Simulation summary

Task: estimate the PET-OMat-S+D3(BJ) (machine-learned potential) result for Rb2TaSBr5 (space group I4mm).
Answer: C44 9.12 GPa, Poisson's ratio (Voigt–Reuss–Hill average) 0.281, polycrystalline longitudinal sound velocity 2.333 km/s, vt (polycrystal) 1.287 km/s and Debye temperature ΘD from the average sound velocity 134.9 K

Task: estimate the PBEsol result for RbNaZn2Bi2 (space group P-3m1).
Answer: C44 12.12 GPa, Poisson's ratio (Voigt–Reuss–Hill average) 0.236, polycrystalline longitudinal sound velocity 2.701 km/s, vt (polycrystal) 1.588 km/s and Debye temperature ΘD from the average sound velocity 169.9 K

Task: estimate the PET-MAD-S 1.6 (machine-learned potential) result for Rh2PdGa (space group I4/mmm).
Answer: C44 98.18 GPa, Poisson's ratio (Voigt–Reuss–Hill average) 0.397, polycrystalline longitudinal sound velocity 4.741 km/s, vt (polycrystal) 1.961 km/s and Debye temperature ΘD from the average sound velocity 273.8 K

Task: estimate the SevenNet-l3i5 (machine-learned potential) result for BaMgBiH (space group P4/nmm).
Answer: C44 13.31 GPa, Poisson's ratio (Voigt–Reuss–Hill average) 0.316, polycrystalline longitudinal sound velocity 2.920 km/s, vt (polycrystal) 1.515 km/s and Debye temperature ΘD from the average sound velocity 167.0 K

Q: What does PET-OMat-S (machine-learned potential) give for TaB2 (space group P63/mmc)?
A: The C44 is 225.8 GPa, the Poisson's ratio (Voigt–Reuss–Hill average) is 0.199, the polycrystalline longitudinal sound velocity is 6.839 km/s, the vt (polycrystal) is 4.194 km/s and the Debye temperature ΘD from the average sound velocity is 643.1 K.
When TaB2 (P6/mmm) is measured, the Debye temperature is 452 K (calorimetric, low-temperature heat capacity).

Q: What does SevenNet-0 (machine-learned potential) give for Ni2AuGa (space group P4/mmm)?
A: The C44 is 39.50 GPa, the Poisson's ratio (Voigt–Reuss–Hill average) is 0.395, the polycrystalline longitudinal sound velocity is 4.035 km/s, the vt (polycrystal) is 1.681 km/s and the Debye temperature ΘD from the average sound velocity is 238.3 K.

Task: estimate the SevenNet-0 (machine-learned potential) result for AgAl4Si (space group I41/amd).
Answer: C44 10.17 GPa and Poisson's ratio (Voigt–Reuss–Hill average) 0.457

Q: What does PET-OMat-S (machine-learned potential) give for CaMgCu (space group I4mm)?
A: The C44 is 23.55 GPa, the Poisson's ratio (Voigt–Reuss–Hill average) is 0.280, the polycrystalline longitudinal sound velocity is 4.495 km/s, the vt (polycrystal) is 2.485 km/s and the Debye temperature ΘD from the average sound velocity is 292.3 K.

Q: What does PET-OMat-S (machine-learned potential) give for SrMgCu2Si2 (space group P-3m1)?
A: The C44 is 35.67 GPa, the Poisson's ratio (Voigt–Reuss–Hill average) is 0.235, the polycrystalline longitudinal sound velocity is 5.377 km/s, the vt (polycrystal) is 3.165 km/s and the Debye temperature ΘD from the average sound velocity is 394.8 K.

Q: What does SevenNet-0 (machine-learned potential) give for BSi2As (space group I-42d)?
A: The C44 is 30.05 GPa, the Poisson's ratio (Voigt–Reuss–Hill average) is 0.359, the HV (empirical estimate) is 3.744 GPa, the polycrystalline longitudinal sound velocity is 5.729 km/s, the vt (polycrystal) is 2.686 km/s and the Debye temperature ΘD from the average sound velocity is 349.1 K.

Q: What does PET-OMat-S (machine-learned potential) give for HgSnSeTe (space group P3m1)?
A: The C44 is 8.03 GPa, the Poisson's ratio (Voigt–Reuss–Hill average) is 0.402, the polycrystalline longitudinal sound velocity is 2.338 km/s, the vt (polycrystal) is 0.949 km/s and the Debye temperature ΘD from the average sound velocity is 96.93 K.

Task: estimate the PET-OMat-S (machine-learned potential) result for V5Al (space group P4/mmm).
Answer: C44 22.09 GPa, Poisson's ratio (Voigt–Reuss–Hill average) 0.381, polycrystalline longitudinal sound velocity 6.114 km/s, vt (polycrystal) 2.679 km/s and Debye temperature ΘD from the average sound velocity 375.0 K